Compound; Space group; Case; Theory; Result
Sc5Zr4N10; C2/m; (20-1) surface, ending in N over Sc3Zr2N3 and, on the other side, ending in Sc2Zr2N5 over N; r²SCAN; "average surface formation energy 1.35 J m⁻²; average isotropic surface stress (positive = tensile) 3.1 N/m"
weberite calcium pyroantimonate; -; (110) face, top layer a half-occupied layer of O, then O and 2 O; r²SCAN; "average surface formation energy 1.30 J m⁻²; energy of occupied surface states above the valence band maximum 0.68 eV; surface LUMO depth below the bulk conduction band minimum 0.32 eV; average isotropic surface stress (positive = tensile) 2.6 N/m"
Li₄TaNb₃O₁₂; #146; (112̄0) face, top layer a half-occupied layer of O, then a half-occupied layer of O and 2 O; r²SCAN; "average surface formation energy 1.26 J m⁻²; energy of occupied surface states above the valence band maximum 0.30 eV; average isotropic surface stress (positive = tensile) 1.8 N/m"
delafossite silver nickelate; #166; (101̄1) face, top layer a half-occupied layer of O, then Ag and, on the other side, top layer a half-occupied layer of O, then Ni; r²SCAN; "average surface formation energy 1.47 J m⁻²; average isotropic surface stress (positive = tensile) 1.4 N/m"
Ta₅Si; #65; (010) face, top layer TaSi, then 2 Ta and, on the other side, top layer 2 Ta, then 2 Ta; r²SCAN; "average surface formation energy 2.25 J m⁻²; average isotropic surface stress (positive = tensile) 4.3 N/m"
ordered CdTe₀.₈₇₅Se₀.₁₂₅; #216; (100) face, top layer a half-occupied layer of Cd, then Te₃Se and, on the other side, top layer a half-occupied layer of Cd, then 4 Te; r²SCAN+rVV10; "average surface formation energy 0.45 J m⁻²; average isotropic surface stress (positive = tensile) 0.1 N/m"
AgCuHgSnTe4; I-4; (101) surface, ending in half a plane of Hg over Te; r²SCAN+rVV10; "average surface formation energy 0.42 J m⁻²; average isotropic surface stress (positive = tensile) 0.0 N/m"
LaRu₂P₂; #139; (001) face, top layer P, then 2 Ru and, on the other side, top layer La, then P; r²SCAN; "average surface formation energy 1.08 J m⁻²; average isotropic surface stress (positive = tensile) 0.1 N/m"
YCu₇O₁₂; #204; (211) face, top layer O, then YCu (out of YCu₃), O, O and O and, on the other side, top layer O, then 2 Cu (out of YCu₃) and O; r²SCAN; "average surface formation energy 1.40 J m⁻²; average isotropic surface stress (positive = tensile) 0.7 N/m"
Y₃Mg₃IrPdCu; #174; (101̄0) face, top layer MgCu, then Y and, on the other side, top layer Mg, then Pd; r²SCAN; "average surface formation energy 1.09 J m⁻²; average isotropic surface stress (positive = tensile) 0.5 N/m"
HfRh₄Zn₂Ga; #123; (100) face, top layer HfRh₂Zn, then Rh₂ZnGa and, on the other side, top layer Rh₂ZnGa, then HfRh₂Zn; r²SCAN; "average surface formation energy 2.03 J m⁻²; average isotropic surface stress (positive = tensile) 3.0 N/m"
Ga3AlN4; Cm; (10-1) surface, ending in GaAlN2 over Ga2N2 and, on the other side, ending in Ga2N2 over GaAlN2; r²SCAN; "average surface formation energy 1.99 J m⁻²; energy of occupied surface states above the valence band maximum 0.22 eV; surface LUMO depth below the bulk conduction band minimum 0.36 eV; average isotropic surface stress (positive = tensile) -1.5 N/m"
Ag2HgSnTe2Se2; Fmm2; (010) surface, ending in HgSnSe2 over Ag2Te2 and, on the other side, ending in Ag2Te2 over HgSnSe2; r²SCAN+rVV10; "average surface formation energy 0.44 J m⁻²; average isotropic surface stress (positive = tensile) 0.9 N/m"
BaRe₂O₈·H₂O; #2; (001) face, top layer O, then O, O and Re and, on the other side, top layer 2 H, then 2 O; r²SCAN; "average surface formation energy 0.22 J m⁻²; average isotropic surface stress (positive = tensile) 0.0 N/m"
La₅Pb₃; #193; (0001) face, top layer 2 La, then La₃Pb₃ and, on the other side, top layer La₃Pb₃, then 2 La; r²SCAN; "average surface formation energy 0.74 J m⁻²; average isotropic surface stress (positive = tensile) 0.4 N/m"
Ag₂BeSiTe₄; #82; (001) face, top layer a half-occupied layer of AgBe, then 2 Te; r²SCAN+rVV10; "average surface formation energy 0.57 J m⁻²; energy of occupied surface states above the valence band maximum 0.20 eV; average isotropic surface stress (positive = tensile) 0.1 N/m"
ordered Sr₀.₅Ca₀.₅Ge; #26; (001) face, top layer a half-occupied layer of Ca, then Sr and, on the other side, top layer a half-occupied layer of Ca, then Ge; r²SCAN; "average surface formation energy 1.00 J m⁻²; average isotropic surface stress (positive = tensile) 0.1 N/m"
Ca₂Cu₃Si; #8; (001) face, top layer Ca, then Cu and Cu and, on the other side, top layer Ca, then Cu and Si; r²SCAN; "average surface formation energy 0.70 J m⁻²; average isotropic surface stress (positive = tensile) 0.9 N/m"
Ba₆In₅N; #167; (101̄1) face, top layer In, then In, Ba, BaIn (out of Ba₂In) and Ba and, on the other side, top layer Ba (out of Ba₂In), then Ba and N; r²SCAN; "average surface formation energy 0.58 J m⁻²; average isotropic surface stress (positive = tensile) 0.3 N/m"
Ba2SrCaSe4; P2/m; (10-1) surface, ending in BaCaSe2 over Se and, on the other side, ending in Se over BaSr; r²SCAN+rVV10; "average surface formation energy 0.47 J m⁻²; average isotropic surface stress (positive = tensile) 0.8 N/m"
In₅As₃S₃; #25; (010) face, top layer InAs, then InAs and InS and, on the other side, top layer InAs, then InS; r²SCAN+rVV10; "average surface formation energy 0.67 J m⁻²; average isotropic surface stress (positive = tensile) 0.3 N/m"
SrPdPtBi2; P21/m; (001) surface, ending in Pd over Bi and, on the other side, ending in Sr over Bi; r²SCAN+rVV10; "average surface formation energy 0.96 J m⁻²; average isotropic surface stress (positive = tensile) 0.1 N/m"
Ti4ZnN2; Cmcm; (010) surface, ending in 2 Ti over Ti and, on the other side, ending in Ti over Zn; r²SCAN; "average surface formation energy 2.66 J m⁻²; average isotropic surface stress (positive = tensile) 1.2 N/m"
HgCd4Te5; R3m; (01-120) surface, ending in HgCd4Te5 over HgCd4Te5; r²SCAN+rVV10; "average surface formation energy 0.35 J m⁻²; average isotropic surface stress (positive = tensile) 0.3 N/m"